DFT results

[DFT-r2SCAN] C on O's site with added H near the interface of amorphous HfO2 on amorphous InGaZnO4, 6.1 Å into the amorphous InGaZnO4 from interface 1 (remark: one site in one model; includes a wider rearrangement of the stack; an unsure charge correction; the passivant doesn't stay bonded at the defect; its depth differs with its charge; not checked against measurements): E_bind (> 0 if bound) relative to interstitial H 5.8 Å into amorphous InGaZnO4, E_F at VBM (a-InGaZnO4) = -0.33 eV, E_b (positive if bound) vs. interstitial H 5.8 Å into amorphous InGaZnO4, E_F at mid-gap of amorphous InGaZnO4 = -0.33 eV, hydrogen binding energy with respect to interstitial H 5.8 Å into amorphous InGaZnO4 (positive = bound), Fermi level at the conduction-band minimum of amorphous InGaZnO4 = -0.33 eV